DFT results

OH/H2O-terminated GaN(0001) (3:1, one ligand on every top Ga) after HCl adsorption at 7.6 nm⁻², removal of one surface atom as NH3(g), 1.05 nm² cell by RPBE//r²SCAN+rVV10 (remark: not checked against measurements; a rebuilt layer, which a real surface needn't reach; an upper bound; the polar slab has an unscreened field; the starting surface has a lower form) -> removal energy at the easiest site found, with any ligands taken from the surface 1.37 eV
H-terminated Ge(111) (one H per top Ge atom) with 4.8 H per nm² replaced by Br, removal of one surface atom as GeBr4(g), 1.25 nm² cell by HSE06//r²SCAN+rVV10 (remark: not checked against measurements; an upper bound) -> removal energy at the easiest site found, with any ligands taken from the surface 4.94 eV
initially bare diamond(100), with symmetric dimers (2×1), after adsorbing 4.0 HF per nm², removal of one surface atom as CF2(g), 1.01 nm² cell by rev-vdW-DF2//r²SCAN+rVV10 (remark: not checked against measurements; an upper bound; r2SCAN+rVV10's magnetism here may be an artefact) -> removal energy at the easiest site found, with any ligands taken from the surface 8.32 eV
initially bare Si0.5Ge0.5(100)-p(2×2) with buckled dimers after adsorption of 1.6 O per nm², removal of one surface atom as SiO(g), 1.23 nm² cell by HSE06//r²SCAN+rVV10 (remark: not checked against measurements; a rebuilt layer, which a real surface needn't reach; an upper bound; one random arrangement of the alloy) -> removal energy at the easiest site found, with any ligands taken from the surface 4.19 eV
initially clean rutile SnO2(110) with 7.0 adsorbed HF molecules per nm², removal of one surface atom as H2O(g), 1.29 nm² cell by rev-vdW-DF2//r²SCAN+rVV10 (remark: not checked against measurements; an upper bound; sensitive to the slab's thickness) -> removal energy at the easiest site found, with any ligands taken from the surface 0.86 eV
Br adsorbed on clean Si(111)-2×2 (adatom and rest-atom structure), 3.9 atoms/nm², removal of one surface atom as SiBr2(g), 1.53 nm² cell by RPBE//r²SCAN+rVV10 (remark: not checked against measurements; an upper bound) -> removal energy at the easiest site found, with any ligands taken from the surface 3.50 eV
initially bare α-Al2O3(1-102), after adsorbing 8.2 HF per nm², removal of one surface atom as H2O(g), 1.22 nm² cell by HSE06//r²SCAN+rVV10 (remark: not checked against measurements; an upper bound) -> removal energy at the easiest site found, with any ligands taken from the surface 2.49 eV
rearranged form of amorphous SiO2 with OH, after adsorbing 5.5 HF per nm², removal of one surface atom as SiF4(g), 1.45 nm² cell by HSE06//r²SCAN+rVV10 (remark: not checked against measurements; a rebuilt layer, which a real surface needn't reach; an upper bound; one patch of a glass that a learned potential made) -> removal energy at the easiest site found, with any ligands taken from the surface 2.05 eV
rearranged form of fluorinated hexagonal La2O3(0001), with F, after adsorbing 6.7 HF per nm², removal of one surface atom as H2O(g), 1.20 nm² cell by r²SCAN+rVV10 (remark: not checked against measurements; a rebuilt layer, which a real surface needn't reach; an upper bound) -> removal energy at the easiest site found, with any ligands taken from the surface 0.96 eV
HBr/Cu2O(111) (0.8 molecules nm⁻² adsorbed on the clean surface), removal of one surface atom as CuBr(g), 1.24 nm² cell by RPBE//r²SCAN+rVV10 (remark: not checked against measurements; a rebuilt layer, which a real surface needn't reach; an upper bound; its electronic state is in doubt) -> removal energy at the easiest site found, with any ligands taken from the surface 2.13 eV
(010)-oriented NiSi (Pnma axes, b shortest) with 10.6 sulfur atoms per square nanometer adsorbed on its previously bare surface, removal of one surface atom as SiS(g), 1.13 nm² cell by rev-vdW-DF2//r²SCAN+rVV10 (remark: not checked against measurements; a rebuilt layer, which a real surface needn't reach; an upper bound; the starting surface has a lower form) -> removal energy at the easiest site found, with any ligands taken from the surface 2.96 eV
HCl/a-InGaZnO4 (coverage 3.4 nm⁻², clean starting surface), removal of one surface atom as H2O(g), 1.16 nm² cell by r²SCAN+rVV10 (remark: not checked against measurements; a rebuilt layer, which a real surface needn't reach; an upper bound; one patch of a glass that a learned potential made) -> removal energy at the easiest site found, with any ligands taken from the surface 2.03 eV